First-principles data

NaRuO3 [R-3c]; PBEsol+SOC; net magnetization: 0.00 μB per atom